Calculated properties

optB86b-vdW on r2SCAN geometries gives bismuth impurity atoms dissolved in dipalladium silicide in #189 (rich limits set by the pure elements or spontaneous vacancies, ignoring other compounds) (remark: the same calculation in r2SCAN missed its lab check; this route is in doubt) an equilibrium activation energy Q for diffusion via Pd vacancies in the Pd-rich limit, measured from its lowest-energy site of 5.11 eV and a Q (V_Pd mechanism, equilibrium, Si-rich, from the most stable site) of 1.40 eV.